{"compound": "La₂Ag₃Sn₆", "space_group": "Cmcm, no. 63", "method": "DFT-r2SCAN", "volume [Å³ per atom]": 25.9}
{"compound": "Ta₆MoIr", "space_group": "I4/mmm, no. 139", "method": "DFT-r2SCAN", "mean Bader basin volume (Ta) [Å³]": 16.3, "mean Bader basin volume (Mo) [Å³]": 17.2, "mean Bader basin volume (Ir) [Å³]": 22.0}
{"compound": "MnIrBr₆", "space_group": "P-31m, no. 162", "method": "r²SCAN+U+rVV10", "interband ε2 (0.5 eV)": 5.7, "interband ε2 (0.75 eV)": 4.4, "interband ε2 (1 eV)": 1.5, "interband ε2 (1.25 eV)": 0.89, "interband ε2 (1.5 eV)": 1.3, "interband ε2 (2 eV)": 0.41}
{"compound": "C₁₀H₁₀OS", "space_group": "P-1, no. 2", "method": "r²SCAN+rVV10 shifted to the HSE06 gap", "onset of direct absorption at 1 per μm [eV]": 4.81, "calculated onset above band gap [eV]": 0.05, "onset of direct absorption at 10 per μm [eV]": 4.95, "direct absorption at 589 nm [per μm]": 0.00, "efficiency of an ideal solar cell 0.5 μm thick by direct absorption [%]": 0.0}